Simulation summary

We ran r2SCAN+rVV10 on Cr2WSe5 [P-3, trigonal] (remark: the magnetic order is undecided) and found that its maximum magnetic moment on an individual atom is 3.39 μB, its saturation magnetic polarisation J_s is 0.42 T, its magnitude of the spin polarization at the Fermi level is 78 % and its magnetic energy difference ΔE = E_other − E_FM (lowest-energy other order) is 0.0 meV per magnetic atom.

When WCu3 [P-3m1, trigonal] is calculated with r²SCAN, the volumetric mass density is 11.99 g cm⁻³, the energy relative to the most stable decomposition products is 290 meV/atom, the cohesive energy is 4.62 eV/atom and the N(E_F) is 0.56 per eV per atom.

We ran r²SCAN on Ge2Si [P-1, triclinic] and found that its volumetric mass density is 4.39 g cm⁻³, its energy relative to the most stable decomposition products is 7 meV/atom and its cohesive energy is 4.13 eV/atom.

When FeHfZrS5 [P2/c] is calculated with r2SCAN+rVV10, the formation energy per atom is -1.5 eV/atom.

When K3SrF5 [P4/nmm, tetragonal] is calculated with r²SCAN, the volumetric mass density is 3.16 g cm⁻³, the energy relative to the most stable decomposition products is 54 meV/atom and the cohesive energy is 4.28 eV/atom.

We ran r2SCAN+U+rVV10 on CsFeTi2O6 [Immm, orthorhombic] and found that its calculated minimum vertical gap between the valence and conduction bands is 3.04 eV.

When Rb2KI2 [P4/nmm, tetragonal] is calculated with rev-vdW-DF2, the formation energy per atom is -1.2 eV/atom.

When Nb2MnH2 [P-3] (double counting: fixed, bands: r2scan, kelvin: 600) is calculated with r2SCAN+DMFT at 600 K with a fixed double counting, paramagnetic, the paramagnetic DMFT band gap is 0.0 eV, the DMFT long-time local moment along one axis in the paramagnetic state, maximum over sites is 3.56 μB and the max. local √⟨m_z²⟩ (DMFT) is 3.76 μB.

When the (110) facet of MgMn2Zn [F-43m, cubic] is calculated with r²SCAN, the E_surf is 1.2 J m⁻².

When V2Mo5N8 [P31m] is calculated with r²SCAN, the volumetric mass density is 7.76 g cm⁻³, the energy relative to the most stable decomposition products is 9 meV/atom, the cohesive energy is 5.84 eV/atom and the N(E_F) is 0.12 per eV per atom.

We ran r²SCAN on NaFeSiBO6 [P21, monoclinic] (remark: the magnetic order is undecided) and found that its net spin moment is 0.4 μB/atom.

When HfV6Rh [P4/nmm, tetragonal] is calculated with r²SCAN, the volume is 14 Å³ per atom.

When NaHgAs [I4/mmm, tetragonal] is calculated with r2SCAN+rVV10, the formation energy per atom is -0.3 eV/atom.

We ran r²SCAN on TaIr2 [I41/amd, tetragonal] (along: 0 0 1) and found that its ideal tensile strength in the [001] direction is 33.5 GPa and its strain at ultimate tensile strength (UTS) is 12 %.

When Y2RuO6 [P2/c, monoclinic] is calculated with r²SCAN, the formation energy per atom is -2.6 eV/atom.

When MoNSeO7 [P-1, triclinic] is calculated with r2SCAN+rVV10, the formation energy per atom is -1.1 eV/atom.

When Ca3ZnCoO6 [C2/c, monoclinic] is calculated with r2SCAN+U, the maximum magnetic moment on an individual atom is 2.29 μB, the saturation magnetic polarisation J_s is 0.00 T and the magnetic energy difference ΔE = E_other − E_FM (lowest-energy other order) is -2 meV per magnetic atom.

We ran r2SCAN+rVV10 on Ni2TeS2 [P-1, triclinic] and found that its volume is 18 Å³ per atom.

When TiCrGe [P4/nmm] is calculated with PBEsol+DMFT at 600 K with a fixed double counting, paramagnetic, the paramagnetic DMFT band gap is 0.0 eV, the DMFT mass enhancement 1/Z is 1.80, the γ_DMFT per f.u. is 17.6 mJ/(mol K²), the DMFT instantaneous local magnetic moment is 2.3 μB and the local magnetic moment at long times in dynamical mean-field theory is 1.10 μB.

When CuCoO(AsO4) [Pnma] is calculated with r2SCAN+U+rVV10, the maximum magnetic moment on an individual atom is 2.79 μB, the saturation magnetic polarisation J_s is 0.38 T and the magnetic energy difference ΔE = E_other − E_FM (lowest-energy other order) is 1 meV per magnetic atom.

When Mg2SeBr2 [R-3m, rhombohedral] is calculated with r2SCAN+rVV10, the formation energy per atom is -1.6 eV/atom.

When Be2InSi2N5 [P21, monoclinic] is calculated with r²SCAN, the calculated minimum vertical gap between the valence and conduction bands is 4.09 eV.

We ran r²SCAN on the (101) surface of Ti4Fe2Pd3Sn4 [P42/nmc] and found that its E_surf is 1.6 J m⁻².

When ZrAu2Al2 [I4/mmm, tetragonal] is calculated with r²SCAN, the volume is 18 Å³ per atom.

We ran r²SCAN on La3CuO4N [C2/m] and found that its formation energy per atom is -2.6 eV/atom.

We ran r²SCAN on Sr2Mn2OSe2F2 [I4/mmm, tetragonal] and found that its formation energy per atom is -2.6 eV/atom.

We ran G0W0 from r2SCAN on chalcopyrite MgSiN2 and found that its calculated E_g^dir (G0W0+SOC) is 5.76 eV and its smallest vertical gap minus band gap by single-shot GW including spin-orbit effects is 0.23 eV.

When CsRa4B3N6 [Im-3m] is calculated with r²SCAN, the volume is 21 Å³ per atom.

When Al2HfS5 [Cmc21, orthorhombic] is calculated with r2SCAN+rVV10, the volume is 22 Å³ per atom.

When Fe2Ti8O19 [P-1, triclinic] is calculated with r2SCAN+U, the formation energy per atom is -3.0 eV/atom.

When Bi2B9S9 [P-1] is calculated with HSE, the calculated bandgap is 0.7 eV.

When Cs4Ag2VPS8 [P-1, triclinic] is calculated with HSE, the calculated bandgap is 2.6 eV.